Calculated properties

Crystal  Symmetry  Case  Functional  Volumetric mass density [g/cm³]  Average nearest-neighbor distance [angstrom]
Pb₃SiS  No. 156  P = 2 GPa  PBEsol  8.788  2.802